Simulation summary

| Crystal | Method | Remark | Log10 of an upper bound on the high-pressure rate constant in s⁻¹ (200 °C) | Log10 of an upper bound on the high-pressure rate constant in s⁻¹ (300 °C) | Log10 of an upper bound on the high-pressure rate constant in s⁻¹ (400 °C) |
|---|---|---|---|---|---|
| the gas-phase reaction Bi(vinyl)Cl2 → BiCl2 + vinyl | a collision-limit estimate on PBE0-D3(BJ) | not checked against measurements | -6.7 | -2.3 | 0.8 |
| gas-phase reaction MoCl5 → MoCl4 + Cl | a collision-limit estimate on PBE0-D3(BJ) | not checked against measurements | -3.1 | 0.3 | 2.7 |
| gas-phase reaction B(SiMe3)Cl2 → BCl2 + SiMe3 | a collision-limit estimate on ωB97M-V//PBE0-D3(BJ) | not checked against measurements | -23.9 | -16.6 | -11.4 |
| the gas-phase reaction BiMe2(NHMe) → BiMe2 + NHMe | a collision-limit estimate on CCSD(T)//PBE0-D3(BJ) | not checked against measurements | -4.1 | -0.2 | 2.6 |
| gas-phase reaction GaH2(SiMe3) → GaH2 + SiMe3 | a collision-limit estimate on ωB97M-V//PBE0-D3(BJ) | not checked against measurements | -14.4 | -8.8 | -4.9 |
| gas-phase reaction BEtCl2 → BEtCl + Cl | a collision-limit estimate on CCSD(T)//PBE0-D3(BJ) | not checked against measurements | -38.2 | -28.6 | -21.8 |
| gas-phase reaction AsH2Et → AsH2 + Et | a collision-limit estimate on r²SCAN-D4//PBE0-D3(BJ) | not checked against measurements | -6.3 | -1.9 | 1.2 |
| the gas-phase reaction Zr(vinyl)(NMe2)3 → Zr(NMe2)3 + vinyl | a collision-limit estimate on CCSD(T)//PBE0-D3(BJ) | not checked against measurements | -19.6 | -12.9 | -8.2 |
| the gas-phase reaction SiF3Br → SiF2Br + F | a collision-limit estimate on ωB97M-V//PBE0-D3(BJ) | not checked against measurements | -55.0 | -42.3 | -33.3 |
| gas-phase reaction RhCp(CO)(NMe3) → RhCp(NMe3) + CO | a collision-limit estimate on PBE0-D3(BJ) | not checked against measurements | -5.5 | -1.2 | 1.9 |
| the gas-phase reaction Nb(O)Et3 → Nb(O)Et2 + Et | a collision-limit estimate on PBE0-D3(BJ) | not checked against measurements | -9.2 | -4.3 | -0.9 |
| the gas-phase reaction HfF4(SMe2) → HfF4 + Me2S | a collision-limit estimate on r²SCAN-D4//PBE0-D3(BJ) | not checked against measurements | 9.2 | 10.6 | 11.6 |